DFT results

| Formula | Symmetry | Case | Method | min. optical phonon freq. at Γ (imag. as negative) [cm-1] |
|---|---|---|---|---|
| InGa3As4 | Pmm2 | -0.5% biaxial strain in the (010) plane | GFN1-xTB (tight binding) | 36.13 |
| In2Al5Sb4As3 | R3m, no. 160 | under 2 GPa | PBEsol | 25.47 |